1. GaSe-type In₂SeTe homobilayer with Se-terminated inner faces, Te-terminated outer faces and In pairs mid-layer, sliding from the AbbA BccB to the AbbA CaaC stacking, stacking sequence read from the bottom up, capital letters denote anions: r²SCAN+rVV10 (remark: not checked against measurements) areal sliding energy barrier 1.678 meV/Å^2, critical shear stress for interlayer sliding 355 MPa, monolayer (1L) 2D stiffness C11 54.2 N/m, monolayer (1L) 2D stiffness C12 15.0 N/m